compound & functional & remark & result \\
\hline
single W adatom on free-standing graphene with a divacancy whose reconstruction gives three five-membered and three seven-membered rings & RPBE on r2SCAN+rVV10 geometries & not checked against measurements; assumes that the spin changes freely & ΔE‡ for passage through the sheet, relative to the landing site 2.67 eV \\
one H atom on free-standing pristine graphene & RPBE-D3(0) on r2SCAN+rVV10 geometries & r2SCAN+rVV10 missed the one such barrier measured; the atom probably desorbs more easily than it passes; partly strain, at r2SCAN+rVV10's lattice constant & activation barrier for migration from the landing site through the 2D layer 4.21 eV \\
single Hf adatom on a free-standing pristine 1H-NbS$_2$ monolayer & r2SCAN+rVV10 on rev-vdW-DF2 geometries & not checked against measurements; noisy, as this method makes the sheet falsely magnetic & ΔE‡ for passage through the sheet, relative to the landing site 3.29 eV \\
single Pt atom on suspended graphene with one C vacancy and N substituted at all 3 rim sites & RPBE on r2SCAN+rVV10 geometries & not checked against measurements; assumes that the spin changes freely & ΔE‡ for passage through the sheet, relative to the landing site 2.34 eV \\
one Mn atom on suspended single-layer h-BN with a double vacancy & RPBE on r2SCAN+rVV10 geometries & not checked against measurements; leaving the opening costs more & ΔE‡ for passage through the sheet, relative to the landing site 0.13 eV \\
one Mo atom on free-standing monolayer 1H-MoS2 with O in place of one S of the upper face & r2SCAN+rVV10 & not checked against measurements; a trap on the path costs more to leave; from below, a trap on the path costs more to leave; assumes that the spin changes freely & E$_a$ for penetration of the sheet from above, from the landing site 2.26 eV; activation energy for passing through the sheet from below, starting from the landing site 2.15 eV \\
Na adatom on a free-standing 1H-MoS$_2$ monolayer with a single top-side S vacancy, biaxially stretched by 4% & HSE06+rVV10 on r2SCAN+rVV10 geometries & not checked against measurements & E$_a$ for penetration of the sheet from above, from the landing site 4.17 eV; activation energy for passing through the sheet from below, starting from the landing site 4.15 eV \\
one Ti atom on free-standing monolayer h-BN with a 21.8° tilt boundary of pentagons and heptagons, with B-B bonds & RPBE on r2SCAN+rVV10 geometries & not checked against measurements; assumes that the spin changes freely & E$_a$ for penetration of the sheet from above, from the landing site 1.96 eV; activation energy for passing through the sheet from below, starting from the landing site 1.96 eV \\
single Rh atom on unsupported 1H-phase MoTe$_2$ monolayer with one substitutional O at an upper-face Te site & rev-vdW-DF2 on r2SCAN+rVV10 geometries & not checked against measurements; a trap on the path costs more to leave; from below, a trap on the path costs more to leave & E$_a$ for penetration of the sheet from above, from the landing site 0.48 eV; activation energy for passing through the sheet from below, starting from the landing site 0.58 eV \\
single Y adatom on a free-standing pristine 1H-NbS$_2$ monolayer & RPBE on rev-vdW-DF2 geometries & not checked against measurements & ΔE‡ for passage through the sheet, relative to the landing site 4.43 eV \\
one lithium atom on an unsupported 1H-WS$_2$ monolayer with a pair of sulfur vacancies stacked directly above one another in the two faces & HSE06+rVV10 on r2SCAN+rVV10 geometries & not checked against measurements; the path crosses beside the opening & ΔE‡ for passage through the sheet, relative to the landing site 5.10 eV \\
one bromine atom on free-standing single-layer hexagonal BN containing a single boron vacancy & rev-vdW-DF2 on r2SCAN+rVV10 geometries & r2SCAN+rVV10 missed the one such barrier measured; the atom probably desorbs more easily than it passes; partly strain, at r2SCAN+rVV10's lattice constant & activation barrier for migration from the landing site through the 2D layer 2.00 eV \\